[DFT-PBEsol] ordered NiSn0.75Si0.25 in Pm: ΔEf = -0.31 eV per atom
[PET-OMat-S (machine-learned potential)] RuFe6 in C2/m: ΔEf = 0.06 eV per atom
[r²SCAN+rVV10] AlB6N7 in Fmm2 (remark: doubtful: it includes the strain energy of another functional's geometry): ΔEf = -1.31 eV per atom
[DFT (LDA)] Li2Bi2Se3S in Imm2: ΔEf = -0.73 eV per atom
[MACE-MPA-0 (machine-learned potential)] Ta2WN3 in P3: ΔEf = -0.78 eV per atom
[DFT-PBE] Ti3Co3Ge2Si in P-6 (remark: doubtful: it includes the strain energy of another functional's geometry): ΔEf = -0.62 eV per atom
[DFT (LDA)] Nb3TiO8 in C2/m (remark: doubtful: it includes the strain energy of another functional's geometry): ΔEf = -3.03 eV per atom
[rSCAN] rocksalt VC: ΔEf = -0.59 eV per atom [measured: formation enthalpy -105.1 kJ/mol (B1, 298 K)]
[PET-OMAD-S (machine-learned potential)] Cu3BiP2Cl2 in Fmm2: ΔEf = -0.15 eV per atom
[DFT-PBEsol] MgZn5Te6 in Pmm2: ΔEf = -0.46 eV per atom
[optB88-vdW] Mg14AlCd in P-6m2 (remark: doubtful: it includes the strain energy of another functional's geometry): ΔEf = -0.01 eV per atom
[PET-OMat-S (machine-learned potential)] PtPdSi2 in P21/m: ΔEf = -0.61 eV per atom